DFT results

cubic RuAl [Pm-3m, No. 221], random distribution of W on the Al sublattice, 11.8 per 100 lattice sites, or 24% of the Al sites; GGA-PBEsol; typical d_NN(W–W) 3.10 Å; typical nearest-neighbor distance from W to Al 2.95 Å; typical nearest-neighbor distance from W to Ru 2.53 Å; typical d_NN(Al–Al) 2.95 Å; typical nearest-neighbor distance from Al to Ru 2.57 Å; typical d_NN(Ru–Ru) 2.98 Å